4H-silicon carbide, F_i, atoms exchanged with reservoirs of the pure elements
functional: HSE06
remark: a lower state may be missing; not checked against measurements
defect formation energy with EF halfway between the VBM and CBM: 1.14 eV
equilibrium charge state for a mid-gap Fermi level: -1 e
energy of formation for net charge +1 with the electron chemical potential at the VBM: 0.80 eV
energy of formation for net charge -1 with the electron chemical potential at the VBM: 2.70 eV